Calculated properties

Formula; Case; Method; Remark; Result
Cl-covered Si(001)-2×1, with one Ge atom just under the site; "reaction H2(g) + Cl* → H* + HCl(g) (exchange with a surface group; the two bonds swap partners) at a surface Si atom, 2.36 nm² cell"; ωB97M-V//r²SCAN+rVV10 with a CCSD(T) cluster correction; not checked against measurements; "pre-reaction adsorption energy, negative when bound -0.04 eV; E_rxn (separated products vs. separated reactants) 0.71 eV; product-complex energy relative to the separated reactants (products adsorbed, not yet desorbed) 0.56 eV; desorption energy of the volatile product 0.14 eV"
α-cristobalite SiO2(101) terminated by 4.9 non-geminal single silanol groups per nm²; "reaction O-SiMe2(NMe2)* + NH2 → O-SiMe(NMe2)(CH2)* + NH3 (hydrogen abstraction by a radical; following O-H* + SiMe2(NMe2)2 → O-SiMe2(NMe2)* + HNMe2; the grafted Si is bonded to one O of the surface), 1.63 nm² cell"; ωB97M-V//r²SCAN+rVV10 with a CCSD(T) cluster correction; not checked against measurements; "pre-reaction adsorption energy, negative when bound -0.21 eV; E_rxn (separated products vs. separated reactants) -0.27 eV; product-complex energy relative to the separated reactants (products adsorbed, not yet desorbed) -0.39 eV; desorption energy of the volatile product 0.13 eV"
bare (-111) surface of monoclinic ZrO2; "etch step *Zr + *OH + HF(g) → *Zr-F + H2O(g) (HF turning OH into H2O; once the site has reacted with 1 HF), 1.33 nm² cell"; ωB97M-V//r²SCAN+rVV10; "not checked against measurements; other bonds change too"; binding energy of the reactant on the surface before reaction (negative if bound) -0.79 eV
H-terminated Ge0.875Sn0.125(001)-(2×1) apart from the reaction site, pseudomorphically strained to Ge (−1.9%); reaction SiHCl3(g) → SiHCl2* + Cl* (dissociative adsorption) at the two atoms of one dimer (bare Ge and bare Ge), 2.56 nm² cell; HSE06-D3(BJ)//r²SCAN+rVV10; "not checked against measurements; one random arrangement of the alloy"; "pre-reaction adsorption energy, negative when bound -0.54 eV; reaction energy relative to the separated reactants -1.75 eV"
hydroxylated monoclinic HfO2(-111) surface with terminal and bridging OH densities of 2.3 and 2.3 nm⁻², respectively; reaction O-H* + AlEt3 → O-AlEt2* + C2H6 (first ligand exchange), 1.31 nm² cell; r²SCAN+rVV10; not checked against measurements; "pre-reaction adsorption energy, negative when bound -2.15 eV; ΔE_rxn from the separated reactants to the separated products, at the most favourable site found -3.66 eV"
bare Si(100), with buckled dimers (p(2×2)); etch step SOCl2(g) → Cl (on 1 Si) + SOCl (on 1 Si) (SOCl2 breaking its S-Cl bond), 1.18 nm² cell; r²SCAN+rVV10; not checked against measurements; "initial-state adsorption energy Ead (negative for binding) -1.35 eV; reaction energy from separated reactants to product -2.99 eV; ΔE_rxn (separated reactants → product, best site found) -3.33 eV"
β-Si3N4(0001) with 6.0 OH and 6.0 NH per nm²; "etch step (*N)SiF3 + H2O(g) → *NH + SiF3(OH)(g) (H2O breaking the last Si-N back bond; once the site has reacted with 2 HF), 1.50 nm² cell"; RPBE//r²SCAN+rVV10; "not checked against measurements; the surface is metastable, as it has a lower form"; "initial-state adsorption energy Ead (negative for binding) -0.15 eV; energy of reaction for infinitely separated reactants and products -0.79 eV; adsorbed product complex energy with respect to the isolated reactants -0.95 eV; E_des of the gaseous product 0.15 eV"
4H-SiC(000-1) that is otherwise covered with H; "reaction C2H2(g) → C2H2* (addition to dangling bonds; one C atom bonds to each site) at two neighbouring top atoms (bare C and bare C), 0.98 nm² cell"; RPBE//r²SCAN+rVV10; not checked against measurements; "pre-reaction adsorption energy, negative when bound 0.01 eV; reaction energy relative to the separated reactants -3.85 eV"
buckled-dimer p(2×2) phase of the pristine Ge(100) surface; etch step PF3(g) → F (on 1 Ge) + PF2 (on 1 Ge) (PF3 breaking its P-F bond), 1.28 nm² cell; rev-vdW-DF2//r²SCAN+rVV10; not checked against measurements; "initial-state adsorption energy Ead (negative for binding) -0.52 eV; reaction energy from separated reactants to product -0.40 eV"
clean AlN(000-1)-2×2 with Al adatoms; "reaction Ga(C2H5)3(g) → Ga(C2H5)2* + C2H5* (dissociative adsorption; Ga(C2H5)2 goes to the N rest atom and C2H5 to the Al adatom) at an adatom and the nearest rest atom (bare Al and bare N), 1.00 nm² cell"; ωB97M-V//r²SCAN+rVV10; not checked against measurements; "pre-reaction adsorption energy, negative when bound -3.13 eV; reaction energy relative to the separated reactants -4.18 eV"
clean (110)-oriented GaAs surface; "reaction Mg(C5H5)2(g) → MgC5H5* + C5H5* (dissociative adsorption; MgC5H5 goes to the As atom and C5H5 to the Ga atom) at two bonded surface atoms (bare Ga and bare As), 1.35 nm² cell"; RPBE//r²SCAN+rVV10; not checked against measurements; "pre-reaction adsorption energy, negative when bound 0.31 eV; reaction energy relative to the separated reactants 0.60 eV"
bare (0001) surface of α-Al2O3; ligand transfer O* + CCl4 → O-CCl3* + Cl*, which hands Cl to a top Al atom (originally bonded to 3 O), 1.37 nm² cell; HSE06-D3(BJ)//r²SCAN+rVV10; not checked against measurements; binding energy of the reactant on the surface before reaction (negative if bound) -0.84 eV